Computed values

rutile GeO2 (P42/mnm) with F on 1.04% of the O sites (7.5×10²⁰ cm⁻³) (periodic array of neutral dopants, at the undoped r2SCAN lattice, no spin-orbit coupling) was studied in r2SCAN (remark: the same calculation in HSE06 missed its lab check), where its Fermi level above the valence band edge equals 3.300 eV, its rise of the absorption edge equals 0.999 eV, its optical effective mass of the electrons equals 0.415 m_e and its unscreened plasma energy equals 1.58 eV.